crystal  symmetry  case  theory  remark  result
SrCaIr3Rh  R-3m  R-3m order with 25% unlike pairs  r2SCAN  -  atomic volume 18.4 Å3/atom
Al3W4  I4/mmm  -  PET-OMAD-S (machine-learned potential)  -  heat of formation -0.05 eV per atom
CuCo8Hf3  R3m  -  r2SCAN  -  heat of formation -0.24 eV per atom
Ge3Si  P21/m  +2% biaxial strain in the (001) plane  GFN1-xTB (tight binding)  -  atomic volume 24.3 Å3/atom
ZnAlSbSe  R3m  on the lattice of CdAlSbSe  PET-OMat-S (machine-learned potential)  doubtful: a control may not isolate what it is meant to, or may not be quite as described  incompressibility 29 GPa
BiPbRb  P63mc  +2% biaxial strain in the (11-20) plane  PBE0  -  calculated bandgap energy 0.95 eV
IrW4Ti5  P4/mmm  -  r2SCAN  -  incompressibility 210 GPa
Hg2Mn2SeTe3  P3m1  -  r2SCAN  -  atomic volume 32.4 Å3/atom
Ga3BAs4  Cm  -  r2SCAN  -  incompressibility 83 GPa
RhHfP  Pnma  +1.5% biaxial strain in the (001) plane  PBEsol  -  N(E) within ~0.4 eV of EF 0.236 states/eV per atom; energy difference ΔE with respect to the unstrained lattice 8.010 meV/atom; direction-averaged in-plane stress σip (positive for tension) 5.698 GPa
Ga3AlSbAs3  P3m1  -  r2SCAN  -  heat of formation -0.40 eV per atom
C10H22MnN4O16P4  P-1  -  r2SCAN+rVV10  without LO-TO splitting  maximum zone-center phonon frequency (no LO-TO splitting) 3682 cm^-1
Fe3CoPd4  P4/mmm  -  EAM (force field)  -  G_VRH 57.16 GPa; Young's modulus (Voigt–Reuss–Hill average) 155.0 GPa; elastic modulus C11 274.4 GPa; elastic modulus C12 109.1 GPa; elastic modulus C13 160.3 GPa; elastic modulus C33 205.8 GPa
β-Zn2V2O7  C2/m  -  HSE06  doubtful  conduction-band effective mass 1.30 mₑ
SnNbHf2  Cmcm  -  LDA  doubtful: it includes the strain energy of another functional's geometry  heat of formation -0.28 eV per atom
CoPt2Fe  Pmmm  -  PET-OMat-S (machine-learned potential)  -  atomic volume 13.1 Å3/atom